Computed values

Formula  System  Method  Remark  Thermodynamic charge-state transition energy (+2/0) measured from the valence band top of amorphous HfO2 [eV]
O vacancy in the vicinity of the a-SiO2/a-HfO2 interface  d = 0.3 Å from interface 1 into a-HfO2, first shell 1 Hf / 1 Si  HISS  one site in one model; a lower structure may be missing; the same calculation in HSE06 missed its lab check  3.73